{"formula": "monoclinic CdSnO3 (cadmium metastannate)", "sg": "P2_1/m", "case": "-0.75% strain applied along the [010] axis", "xc": "DFT-r2SCAN", "static dielectric constant κ": 9}
{"formula": "RbHBrI", "sg": "Pm", "xc": "DFT-r2SCAN", "static dielectric constant κ": 6}
{"formula": "SrSnO3", "sg": "Pm-3m", "case": "at 10 GPa", "xc": "DFT-PBEsol", "static dielectric constant κ": 40, "expt.": "SrSnO3 (Pnma) at ambient pressure: static permittivity = 12 (ceramic)"}
{"formula": "monoclinic ordered ZnS0.25Se0.75", "sg": "Cm", "case": "-1.5% biaxial strain in (001), no Poisson relaxation", "xc": "DFT-PBEsol", "static dielectric constant κ": 10}